When SnGe9 in Imm2 is calculated with PBEsol, the DOS near EF (about ±0.2 eV) is 0.029 states/eV per atom.